Calculations on an O atom (bonded to 2 Ga and 1 Zn; 3.32 Å from the defect) at an O vacancy holding two H (charge 0; as two H on metals; the missing O was bonded to 2 In and 1 Zn; nearest metals In at 2.1 Å, In at 2.5 Å, Zn at 2.5 Å, Zn at 2.6 Å and Zn at 3.7 Å) in amorphous InGaZnO4 of low density (4.75 g/cm³) with DFT (r2SCAN) (remark: not checked against measurements; a learned potential made the glass; with the core hole its sign may differ) yield an initial-state O 1s binding-energy shift (relative to its element's mean in the defect-free film) of 0.43 eV and an initial-state O 1s binding-energy shift (relative to the same atom without the defect) of -0.10 eV.